According to RPBE//rev-vdW-DF2, SiH2/Mo(321) (remark: the same calculation in rev-vdW-DF2 missed its lab check; some starts fell apart, so it may be short-lived) has a formation energy (against SiH4(g) and H2(g)) of -1.69 eV.
At the HSE06 level, an O vacancy holding one H in amorphous In-Zn oxide (In:Zn = 1:5) (averaged over 5 sites coordinated by 1 In and 3 Zn, EF at the CBM, referenced to ½O2 and ½H2) (remark: a learned potential made the glass; not checked against measurements) shows a formation energy (charge +1) of 2.96 eV.
At the optB88-vdW//rev-vdW-DF2 level, Al(CH3)2ClF on Al-terminated Al3Ta(110) (remark: the same calculation in rev-vdW-DF2 missed its lab check) shows a formation energy (against Al(s), CH4(g), HCl(g), HF(g) and H2(g)) of -3.72 eV.
At the rev-vdW-DF2 level, Ni(CH3N(CH3)CH2C(CH3)O)(dmap) adsorbed on Ni-terminated δ-Ni2Si(100) (axes b < a < c) (dmap: 1-dimethylamino-2-propoxide) (remark: this method missed its lab check) shows a formation energy (against Ni(s), CH4(g), H2O(g), NH3(g) and H2(g)) of 6.83 eV.